First-principles data

We ran DFT-r2SCAN on Y2O2(CN2) in P-3m1 and found that its energy separation ΔE to the next valence band is 0.00 eV.

When KLa2TaO6 in C2/m is calculated with DFT-r2SCAN, the energy separation ΔE to the next valence band is 0.00 eV.

When Tl4BrCl3 in Pmmm is calculated with r2SCAN+rVV10, the energy separation ΔE to the next valence band is 0.08 eV.

We ran DFT-r2SCAN on lithium silver hafnium selenide (LiAgHfSe3) in P21/m and found that its energy separation ΔE to the next valence band is 0.03 eV.

We ran r2SCAN+rVV10 on Tl2HfBr6 in R-3 and found that its energy separation ΔE to the next valence band is 0.08 eV.

When potassium phosphide (K3P11) in Pbcn is calculated with r2SCAN+rVV10, the energy separation ΔE to the next valence band is 0.00 eV.

We ran DFT-r2SCAN on orthorhombic iron disilicide and found that its energy separation ΔE to the next valence band is 0.21 eV.

When YTOS in I4/mmm is calculated with DFT-r2SCAN, the energy separation ΔE to the next valence band is 0.00 eV.

When magnesium rhodium oxide (MgRh2O4) in Pnma is calculated with DFT-r2SCAN, the energy separation ΔE to the next valence band is 0.00 eV.

When lithium magnesium hydride (Li6MgH8) in Fm-3m is calculated with DFT-r2SCAN, the energy separation ΔE to the next valence band is 0.00 eV.

When yttrium silver magnesium telluride (YAgMgTe3) in P21/m is calculated with r2SCAN+rVV10, the energy separation ΔE to the next valence band is 0.05 eV.

When C6H6ClNO2S in Cc is calculated with r2SCAN+rVV10, the energy separation ΔE to the next valence band is 0.00 eV.